Simulation summary

According to transition-state theory on r²SCAN+rVV10, a single Co adatom on Zn(0001) (remark: this method missed its lab check on barriers; the adatom is metastable, as it's lower once it enters or rearranges the surface; functionals disagree on its spin; only a scale, as the barrier is under 3 kT) has a hopping rate per path in the easiest direction at 25 °C of 3.5e+11 s⁻¹, a hopping rate per path in the easiest direction at 100 °C of 5.5e+11 s⁻¹, a hopping rate per path in the easiest direction at 250 °C of 9.1e+11 s⁻¹ and a hopping rate per path in the easiest direction at 400 °C of 1.2e+12 s⁻¹.
According to HSE06-D3(BJ)//r²SCAN+rVV10, the reaction Al-O-H* + Zr(NMe2)4 → Al-O-Zr(NMe2)3* + HNMe2 (next cycle's ligand exchange; following O-H* + AlMe3 → O-AlMe2* + CH4 and then O-AlMe2* + H2O → O-AlMe(OH)* + CH4 and then O-AlMe(OH)* + H2O → O-Al(OH)2* + CH4; the grafted Al is bonded to one O and one OH of the surface) on α-cristobalite SiO2(101) with 4.9 single silanols per nm² (1.63 nm² cell) (remark: other bonds change too; the starting surface has a lower form) has a computed thin-slab E_g at the TS including surface states of 4.70 eV, a computed thin-slab band gap including surface states after the reaction and removal of any gaseous product of 4.64 eV, a slab HOMO energy vs. vacuum after reaction (any gas-phase product removed) of -5.79 eV and a lowest unoccupied orbital energy of the slab on the vacuum scale after the step, once any gaseous product has left of -1.14 eV.
At the ωB97M-V//r²SCAN+rVV10 level, the reaction ZrI* + F* + SiI4(g) → ZrI2* + SiFI3(g) at a top Zr atom (originally bonded to 6 F) on a-ZrF4 (1.39 nm² cell) (remark: not checked against measurements; one site of one small amorphous model) shows a reaction energy for uptake of the ligand of 0.17 eV.
According to optB88-vdW on rev-vdW-DF2 geometries, an ordered monolayer of the sulfonic acid C18H38O3S (R-SO3H → RSO3* + ½ H2, R = octadecyl) on uncoated TiN(100) substrate (3.74 molecules per nm², 1 per cell) (remark: this kind of calculation missed its lab check; such changes were mostly too negative; noisy by about 0.05 eV) has a ΔΦ of 1.10 eV.
According to r²SCAN, the Li-S pair (Li_i–S_O) in β-gallium(III) oxide (charge +1, on the O site with 3 Ga at 1.84 to 1.94 Å) has a Bader charge on a single Ga atom at 2.7 Å from the defect centre of 1.78 e, a Bader charge on a single O atom at 2.9 Å from the defect centre of -1.33 e, a Bader charge on a single O atom at 3.0 Å from the defect centre of -1.28 e, a Bader charge on a single Ga atom at 3.1 Å from the defect centre of 2.00 e, a Bader charge on a single Ga atom at 3.3 Å from the defect centre of 1.97 e and a Bader charge on a single O atom at 3.4 Å from the defect centre of -1.33 e.
According to PBEsol on HSE06 geometries, interstitial Ir (Ir_i) in sapphire (aluminum oxide) (charge -2, spin 1/2, about C1 symmetry, nucleus: Al with 4 O at 1.78 to 1.92 Å and 1 Ir at 2.21 Å, 2.21 Å from the atom with the most spin) (remark: a lower, rearranged state exists) has a ²⁷Al nuclear quadrupole coupling constant (NQCC) of -18.2 MHz and an atomic spin population (Voronoi partitioning) of 0.000 electrons.
According to r²SCAN+rVV10, a surface O atom (bonded to 2 Zr, and to C of the adsorbate; 0.1 Å above the adsorbate-free surface's top heavy atom) beside intact adsorbed W(CO)6 on bare monoclinic ZrO2(-111) (coverage 0.75 per nm²) has a smallest bonded O–Zr distance of 2.14 Å, a d_max(O–Zr) of 2.32 Å and a surface–adsorbate O–C bond length of 1.32 Å.
According to r²SCAN + Landauer transport, Zn-decorated Σ5 (310)[001] symmetric tilt GB in face-centred cubic Rh (substituting for Rh, 4.38 solute atoms per nm²) (remark: this method missed its lab check on pure metals' clean boundaries; may not be converged) has an added area-specific resistance vs. the undoped boundary of 0.155 fΩ m², a RA of 0.680 fΩ m², a R̄ of 61.7 % and an area-normalised Landauer conductance, G/A of 0.9068 ×10¹⁵ S/m².
According to harmonic transition-state theory on rev-vdW-DF2, the reaction (Cp)* → cyclo[CCHCHCHCH]* + H* on Si-terminated Mo5Si3(110) (remark: this method missed its lab check on barriers) has a base-10 logarithm of the forward reaction rate constant in s⁻¹ at 200 °C of 7.0, a base-10 logarithm of the forward reaction rate constant in s⁻¹ at 300 °C of 8.1, a base-10 logarithm of the forward reaction rate constant in s⁻¹ at 400 °C of 8.9 and a base-10 logarithm of the per-site reverse rate constant in s⁻¹ at 300 °C and unit coverages of 4.3.
According to r²SCAN+rVV10//rev-vdW-DF2, the reaction Ir(cod)(Cp)* → Ir(cyclo[CCH2CH2CHCHCH2CH2CH])(Cp)* + H* on Ir(211) precovered with 1.6 (Cp) per nm² (1.82 nm² cell, cod: 1,5-cyclooctadiene) (remark: the same calculation in rev-vdW-DF2 missed its lab check on clean surfaces' barriers; an adsorbate's ring lies on the surface, and has nearly left its metal; the barrier may be far too high, as the path may not begin at the reactant's lowest pose) has a reaction barrier measured from the adsorbed reactant of 0.75 eV.
According to rev-vdW-DF2, 6-layer WSe2 in the AbA–BcB–CaC–AbA–BcB–AbA stacking order (bottom to top) (sites lettered from the bottom, anions in capitals) (remark: not checked against measurements; sensitive to the choice of valence shells) has an interlayer spacing between layers 1 and 2 from the bottom (nearest atomic planes) of 3.182 Å, an interlayer spacing between layers 2 and 3 from the bottom (nearest atomic planes) of 3.183 Å, an interlayer spacing between layers 3 and 4 from the bottom (nearest atomic planes) of 3.185 Å, an interlayer spacing between layers 4 and 5 from the bottom (nearest atomic planes) of 3.183 Å and an interlayer spacing between layers 5 and 6 from the bottom (nearest atomic planes) of 3.182 Å.
According to HSE06 on r²SCAN geometries, a Zn atom (bonded to 5 O; 3.57 Å from the defect) at an O vacancy holding one H (charge -1; as H on metal; the missing O was bonded to 3 In and 1 Zn; nearest metals In at 2.1 Å, In at 2.1 Å, In at 2.4 Å, Zn at 2.4 Å and Zn at 3.0 Å) in amorphous InGaZnO4 (remark: such values missed their lab check; a learned potential made the glass; it may ionize in a larger cell; metals trap two of the electrons, and in HSE06 such forms are almost never as stable as charge +1) has a C_Q(⁶⁷Zn) of 28.3 MHz.